1. InGaSe2 (P-6m2), with the lattice vectors of InGaS2: PBE+D3(BJ) mean nearest-neighbour (NN) spacing 2.509 Å, ⟨dNN⟩ (Se site, 3-fold coordination) 2.521 Å